crystal  system  functional  remark  electric field in the film perpendicular to the interfaces (positive in the polarisation direction) [MV/cm]
polar Pca2_1 Hf0.5Zr0.5O2(001) slab between the Ti faces of two TiN(111) electrodes shorted together  8 cation planes thick, ordered alloy, rock-salt TiN strained to fit the film, abrupt single-domain model, polarization counted from cubic fluorite, with 1/2 O removed and 1/2 F added for each outermost cation at its top interface, polarized toward the top interface  LDA on r2SCAN+rVV10 geometries  not checked against measurements  -0.5
orthorhombic (Pca2_1) HfO2(001) ferroelectric capacitor with W(110) electrodes at zero bias  8 cation planes thick, bcc W strained to fit the film, abrupt single-domain model, polarization counted from cubic fluorite, with 1/2 O added and 1/2 H added for each outermost cation at its top interface, polarized toward the top interface  LDA on r2SCAN+rVV10 geometries  not checked against measurements  1.5
HfO2(001) thin-film capacitor (polar Pca21 phase, NiO2-terminated LaNiO3(001) electrodes, short-circuited)  8 cation planes thick, cubic perovskite LaNiO3 strained to fit the film, abrupt single-domain model, polarization counted from cubic fluorite  r2SCAN+rVV10  not checked against measurements; the electrode is strained by up to 6.6%; an electrode reconstructed; sensitive to spin; a band edge is near the Fermi level in r2SCAN+rVV10, so carriers may spill into the film  -1.0
a shorted capacitor of polar (Pca21) HfO2 (111) between Ru(0001) electrodes  6 cation planes thick, hcp Ru strained to fit the film, abrupt single-domain model, polarization counted from cubic fluorite, with 1/2 O added and 1/2 H added for each outermost cation at its top interface, polarized toward the top interface  TASK on r2SCAN+rVV10 geometries  not checked against measurements  2.0